{"compound": "amorphous InGaZnO₄ quenched at 3 K/ps", "system": "O atom (bonded to 1 In and 2 Ga; 3.46 Å from the defect) at interstitial H (charge -1; as a hydroxyl; nearest metals Ga at 2.4 Å, In at 2.5 Å, In at 2.8 Å, In at 3.2 Å and Zn at 3.3 Å)", "method": "LAK on r²SCAN geometries", "remark": "such values missed their lab check; a learned potential made the glass; it may ionize in a larger cell; metals trap two of the electrons, and in HSE06 such forms are almost never as stable as charge +1; includes a lasting rearrangement of the glass", "quadrupole coupling C_Q of ¹⁷O [MHz]": 4.55}